Computed values

HN(CH3)2 adsorbed on Ni(111)
functional: rev-vdW-DF2
shortest interfacial N–Ni bond, adsorbate N to surface Ni: 2.05 angstrom
adsorbate C–N bond length: 1.48 angstrom